DFT results

According to DFT (r2SCAN), an O atom (bonded to 1 In and 2 Zn; 2.98 Å from the defect) at interstitial H (charge +1; as a hydroxyl; nearest metals Ga at 2.4 Å, In at 2.6 Å, Zn at 2.7 Å, Zn at 2.7 Å and Ga at 2.9 Å) in amorphous phase of InGaZnO$_4$ (3 K/ps quench) (remark: not checked against measurements; a learned potential made the glass; without the cell's charged background, about 0.2 eV higher per unit of positive charge; with the core hole its sign may differ) has an initial-state O 1s binding-energy shift (relative to its element's mean in the defect-free film) of -0.02 eV and an initial-state O 1s binding-energy shift (relative to the same atom without the defect) of 0.25 eV.

According to optB88-vdW//r²SCAN+rVV10, the reaction [C2H5O]* + MoF6 → F* + [C2H5O]MoF5 at a full inhibitor layer of ethanol (bound by EtOH + OH* → C2H5O* + H2O; 3.4 per nm²) on a-SiO$_2$ with a surface OH coverage of 4.1 per nm² (1.45 nm² of surface per supercell) (remark: not checked against measurements; one patch of a glass that a learned potential made; the slab has a lower form) has a transition-state energy (relative to the separated reactants) of 0.38 eV, an activation barrier (from the adsorbed state) of 0.88 eV, a reaction energy (from the separated reactants to the adsorbed products) of -1.15 eV and a reaction energy (from the separated reactants to the separated products) of -0.37 eV.

At the RPBE//r²SCAN+rVV10 level, the reaction HfCl3* + F* + HCl(g) → HfCl4* + HF(g) at a top Hf atom (originally bonded to 6 F) on amorphous-phase HfF$_4$ (periodic surface cell, 1.39 nm² in area) (remark: not checked against measurements; a state may be metastable; one site of one small amorphous model) shows a reaction energy of the ligand's uptake of 0.88 eV.

At the PBEsol ΔSCF on r²SCAN+rVV10 geometries level, an O atom (bonded to Ru, and to 3 Mo of the surface; one of 3 alike) of intact adsorbed RuO4 on clean Mo(110) (adsorbate coverage of 0.89 per nm²) (remark: not checked against measurements; partly dissociated, with a bond stretched by over 18%; at best metastable, as a reacted form is lower) shows a core-level O 1s binding-energy shift (relative to O bonded to Ru in gaseous RuO4, after adding the adsorbate-free surface's work function) of -3.50 eV.

At the r²SCAN-D4//ωB97X-D3(BJ) level, the gas-phase dissociative electron attachment e⁻ + Cu(OH)(Me-amd) → Cu(OH)⁻ + Me-amd (Me-amd: N,N'-dimethylacetamidinato) (remark: not checked against measurements) shows a thermochemical threshold energy at 0 K of 1.79 eV.

According to r²SCAN+rVV10, the reaction [C5H6O2]H* + Ru(EtCp)(NC4H4) → [C5H6O2]Ru(NC4H4)* + EtCpH (Ru(EtCp)(NC4H4) = (ethylcyclopentadienyl)(pyrrolyl)ruthenium) at a full inhibitor layer of acetylacetone (enol) (bound by Hacac → C5H7O2* + ½ H2; 2.5 per nm²) on clean Ru(0001) (1.57 nm² of surface per supercell) (remark: not checked against measurements; from a constrained structure, not a true saddle) has a transition-state energy (relative to the separated reactants) of 3.09 eV and an activation barrier (from the adsorbed state) of 4.02 eV.

At the r²SCAN+rVV10 level, Sc- and F-doped o-ZrO$_2$ (Pca2₁), Sc on 12.5% of cation sites and F on 6.25% of anion sites (unstressed, one Zr$_{28}$Sc$_4$O$_{60}$F$_4$ SQS, uniform polarization inversion, polar → tetragonal → reversed polar) (remark: this method missed its lab check; real films switch at far lower fields) shows an intrinsic coercive field from the path's steepest slope (forward) of 13.8 MV/cm and an intrinsic coercive field from the path's steepest slope (backward) of 12.0 MV/cm.

At the hybrid DFT (HSE06) level, Cr$_\text{Ga}$ in beta-gallium(III) oxide (4i lattice site, nearest-neighbour shell of 6 O atoms, mean separation 2.00 Å) (remark: less sure for a partly filled d or f shell; the host's gap may be too narrow; this method missed its lab check) shows a transition level above valence band (+1/0) of 1.22 eV and a transition level below conduction band (+1/0) of 3.01 eV.

At the HSE06 on r²SCAN geometries level, an O atom (bonded to 2 In and 2 Zn; 2.78 Å from the defect) at an O vacancy holding two H (charge 0; as two H on metals; the missing O was bonded to 2 In and 1 Zn; nearest metals Zn at 1.9 Å, In at 2.0 Å, In at 2.1 Å, In at 3.1 Å and In at 3.4 Å) in non-crystalline In-Zn oxide of metal composition In:Zn = 1:1 (remark: such values missed their lab check; a learned potential made the glass; includes a lasting rearrangement of the glass) shows a quadrupole coupling C_Q of ¹⁷O of 2.23 MHz.

At the transition-state theory on r²SCAN+rVV10 level, the reaction O-H* + PCl3 → O-PCl2* + HCl on amorphous HfO2 with 6.7 OH per nm² (1.19 nm² cell, gas at 10 Pa) (remark: this method missed its lab check on sticking probabilities; one patch of a glass that a learned potential made; other bonds change too; with estimated vibrations) shows a log10 of the prefactor of the reaction from the adsorbed state in s⁻¹ (250 °C) of 10.9 and a log10 of the rate constant of the reaction from the adsorbed state in s⁻¹ (250 °C) of 6.5.

At the HSE06-D3//r²SCAN+rVV10 level, tetramethylethylenediamine adsorbed on hydroxylated α-Al2O3(0001), with 15.3 bridging OH per nm² (coverage 0.73 per nm², intact) (remark: not checked against measurements) shows an adsorption energy (negative if bound) of -1.24 eV.

At the BEEF-vdW + harmonic transition-state theory on rescaled rev-vdW-DF2 geometries and vibrations level, inward diffusion of O at the Al/Co-terminated CoAl(110) surface (1.5 O atoms/nm², from its most stable site up to 2.15 Å deep to that 2.15 to 4.3 Å deep) (remark: not checked against measurements) shows a log10 of the rate constant in s⁻¹ (200 °C) of 4.9, a log10 of the rate constant in s⁻¹ (300 °C) of 6.3 and a log10 of the rate constant in s⁻¹ (400 °C) of 7.3.

According to rev-vdW-DF2//r²SCAN+rVV10, the reaction [C6H6N]* + Ru(EtCp)2 → EtCp* + [C6H6N]Ru(EtCp) (Ru(EtCp)2 = bis(ethylcyclopentadienyl)ruthenium) at a full inhibitor layer of aniline (bound by aniline + OH* → C6H6N* + H2O; 4.2 per nm²), less one molecule per cell, on Cu2O(100) with 5.6 bridging OH per nm² (a model of copper's native oxide) (1.43 nm² cell) (remark: not checked against measurements; a surface atom is drawn up, over an unknown barrier; from a constrained structure, not a true saddle) has a transition-state energy (relative to the separated reactants) of 4.20 eV and an activation barrier (from the adsorbed state) of 4.89 eV.

At the r²SCAN+rVV10 level, a surface Al atom (bonded to 6 Ni and 4 Al, and to I of the adsorbate; 0.1 Å below the adsorbate-free surface's top heavy atom) beside reacted HI (split into I (on Al and Ni) and H (on Ni)) on clean NiAl(110) (adsorbate coverage of 1.08 per nm²) (remark: other products may be lower) shows a shortest bond length Al-Ni of 2.44 Å, a longest bond length Al-Ni of 2.50 Å, a shortest bond length Al-Al of 2.87 Å, a longest bond length Al-Al of 2.89 Å and a bond length Al-I (to the adsorbate) of 2.89 Å.

At the DFT (r2SCAN) level, Hg$_\text{Zr}$ in baddeleyite (zirconium dioxide) (total spin moment of 0 μB in the 0 charge state and 1 μB in the -1 charge state, with a metastable structure in the -1 charge state) (remark: one charge is never the lowest (negative U); one vibration describes it poorly; such values missed their lab check) shows an effective phonon energy (charge 0, along the 0/-1 configuration coordinate) of 52 meV, a Huang Rhys factor (charge -1, from the geometry of charge 0) of 110 and an effective phonon energy (charge -1, along the 0/-1 configuration coordinate) of 35 meV.

At the r²SCAN + T-matrix and Boltzmann transport level, interstitial V in diamond cubic Si (Fd-3m) (charge +2, 3 unpaired electrons, no free-carrier scattering, 1e20 defects/cm³) (remark: this method missed its lab check on dopants that give free carriers; leaves out scattering by the defect's spin or reorientation) shows a mean phonon-defect scattering rate (1 THz) of 0.10 ns⁻¹, a mean phonon-defect scattering rate (1.5 THz) of 0.60 ns⁻¹, a mean phonon-defect scattering rate (2 THz) of 2.2 ns⁻¹, a mean phonon-defect scattering rate (3 THz) of 16 ns⁻¹, a mean phonon-defect scattering rate (4 THz) of 53 ns⁻¹ and a mean phonon-defect scattering rate (6 THz) of 110 ns⁻¹.

According to DFT (r2SCAN), an O atom (neighbours Ga at 1.87 Å (which has 4 O), In at 2.15 Å (6 O), In at 2.19 Å (6 O); 3.26 Å from the defect) at an O vacancy (charge +2; the missing O was bonded to 1 In and 2 Ga; nearest metals Ga at 1.8 Å, In at 2.3 Å, Ga at 2.7 Å, Ga at 2.8 Å and In at 3.2 Å) in non-crystalline In-Ga oxide of metal composition In:Ga = 1:1 (remark: such values missed their lab check; a learned potential made the glass; includes a lasting rearrangement of the glass) has a quadrupole coupling C_Q of ¹⁷O of 3.53 MHz and a field-gradient asymmetry η of 0.47.

At the HSE06 on r²SCAN geometries (VASP) level, Bi on As's site at the intrinsic stacking fault on (111) in gallium arsenide (F$\bar{4}$3m, no. 216) (charge state 0) (remark: not checked against measurements) shows a segregation energy (on the site nearest the fault plane, negative if bound) of -0.031 eV.

According to B3LYP-D4/C-PCM, the first intermediate in the aqueous cleavage of the Si-N bond of Si(OH)3-NHSiH3 (a cluster model of silicon nitride) by HO2⁻ (keeping its O-O bond) (3 further explicit waters, etchant at 1 mol/L, associative path; at this point: adduct) has a Si-N distance (bond to the leaving group) of 1.744 Å.

According to r²SCAN+rVV10, the reaction LaCl* + F* + SiCl4(g) → LaCl2* + SiFCl3(g) at a top La atom (originally bonded to 9 F) on LaF$_3$ (0001) (periodic surface cell, 1.33 nm² in area) (remark: not checked against measurements) has a reaction energy of the ligand's uptake of -0.68 eV.

At the r²SCAN-D4//rev-vdW-DF2 level, solid Zr(C7H13N2)2(NMe2)2 (C7H13N2 has SMILES CN=C(C)C=C(C)[N-]C) (molecular crystal, SG P21/c, 4 f.u./primitive cell) (remark: the same calculation in rev-vdW-DF2 missed its lab check on differences between like compounds) shows a static sublimation energy (no vibrations) of 121.5 kJ/mol, a sublimation enthalpy at 298 K (estimated as the static energy minus 2RT) of 116.5 kJ/mol and a D4 dispersion part of the static sublimation energy of 85.0 kJ/mol.

At the ωB97M-V/SMD//B3LYP-D4 level, the aqueous cleavage of the Si-O bond of Si(OSiH3)2(OH)-OSiH3 (a cluster model of SiO2) by H2F3⁻ (3 further explicit waters, etchant at 1 mol/L, associative path) (remark: this method missed its lab check) shows an electronic energy of the product complex relative to the separated reactants of -58.2 kJ/mol.

At the transition-state theory on r²SCAN+rVV10 level, the reaction O-H* + Hf(NMe2)4 → O-Hf(NMe2)3* + HNMe2 (Hf(NMe2)4 = tetrakis(dimethylamido)hafnium) at a full inhibitor layer of acetylacetone (enol) (bound by Hacac + OH* → C5H7O2* + H2O; 2.0 per nm²), less one molecule per cell, on a-TiO$_2$ with a surface OH coverage of 4.1 per nm² (1.46 nm² supercell, gas pressure 10 Pa) (remark: not checked against measurements; one patch of a glass that a learned potential made; with estimated vibrations) shows a log10 of the net rate per site in s⁻¹, ignoring competing reactions (150 °C) of 4.1, a log10 of the net rate per site in s⁻¹, ignoring competing reactions (250 °C) of 4.0 and a log10 of the net rate per site in s⁻¹, ignoring competing reactions (350 °C) of 2.7.

At the DFT-PBEsol level, a cluster of 3 Cu atoms on W(110) precovered with 0.5 ML of O at threefold sites in a (2×1) pattern (most favorable adsorption geometry found, cluster unreacted with the surface) (remark: the same calculation in r2SCAN+rVV10 missed its lab check) shows a binding energy per atom against isolated adatoms (positive if bound) of 0.24 eV, an energy to detach one atom as an isolated adatom of 0.38 eV, an energy per atom relative to the bulk metal of 0.65 eV and a binding energy per atom against free atoms (positive if bound) of 3.42 eV.

At the harmonic transition-state theory on rev-vdW-DF2 level, MoO$_2$N* → MoON* + O* on the Mo/N-terminated β-Mo$_2$N(001) surface (remark: this method missed its lab check on barriers) shows a log10 of the forward rate constant in s⁻¹ (200 °C) of 1.3, a log10 of the forward rate constant in s⁻¹ (300 °C) of 3.3, a log10 of the forward rate constant in s⁻¹ (400 °C) of 4.8 and a log10 of the backward rate constant in s⁻¹ (300 °C, per site at unit coverages) of 9.6.

According to DD-r²SCAN, C$_\text{i}$ in β-silicon nitride (net magnetization 2 μB (q = 0), 1 μB (q = -1)) (remark: such values missed their lab check) has a relaxation energy (charge 0, from the geometry of charge -1) of 1.66 eV, a Huang Rhys factor (charge 0, from the geometry of charge -1) of 35, an effective phonon energy (charge 0, along the 0/-1 configuration coordinate) of 44 meV, a relaxation energy (charge -1, from the geometry of charge 0) of 1.38 eV, a Huang Rhys factor (charge -1, from the geometry of charge 0) of 22 and an effective phonon energy (charge -1, along the 0/-1 configuration coordinate) of 59 meV.

At the B2GP-PLYP-D3(BJ)//ωB97X-D3(BJ) level, gaseous Mo(CO)5(PH3) (name: pentacarbonyl(phosphine)molybdenum) (remark: not checked against measurements; the ion is at best metastable) shows an adiabatic electron affinity of 0.50 eV and an anion vertical detachment energy of 0.57 eV.

According to PBEsol (partly with r²SCAN force constants) + T-matrix and Boltzmann transport, Si$_\text{As}$ in indium arsenide (1E20 defects/cc, defect charge -1, free-carrier scattering off) (remark: the same calculation in r2SCAN missed its lab check on dopants that give free carriers; the defect's scattering is probably a little low; the host's gap nearly or wholly closes in this functional) has a lattice thermal conductivity at 300 K (with only the defect's force-constant change) of 18.7 W/(m K).

According to DD-PBE0 on HSE06 geometries, a vacancy of Al next to interstitial H in wurtzite AlN (P63mc) (charge -1, spin 1/2, about Cs symmetry, nucleus: Al with 4 N at 1.89 to 1.91 Å, 2.8 Å from the atom with the most spin) has a quadrupole coupling eQVzz/h of ²⁷Al of 2.36 MHz and a net spin on the atom (in its Voronoi cell) of -0.002 electrons.

According to DD-PBE0, an interstitial N2 molecule in amorphous In-Zn oxide (In:Zn = 1:3) (at a site beside a void where it rests at charge 0 as an N2 molecule, with N bonded to no metal, and N bonded to Zn at 2.26 Å, Fermi level at the conduction band minimum, against N2 gas) (remark: a learned potential made the glass; not checked against measurements; without dispersion; one site in one model; includes a lasting rearrangement of the glass) has a formation energy (charge 0) of 2.23 eV.

At the RPBE on r²SCAN+rVV10 geometries level, single W atom on freestanding pristine monolayer PtS$_2$ in the 1T phase (remark: not checked against measurements; assumes that the spin changes freely) shows a barrier to pass through the sheet from where it lands of 1.98 eV.

At the DFT (r2SCAN) level, a 3C-SiC crystal (F-43m) with 1.8×10²¹ antimony atoms per cubic centimeter incorporated on 3.7% of its silicon sites (non-SOC calculation, ordered array of neutral impurities, host at its undoped r2SCAN lattice constants) (remark: not checked against measurements) shows a Fermi level above the conduction band edge (undoped host with as many electrons in jellium) of 0.712 eV.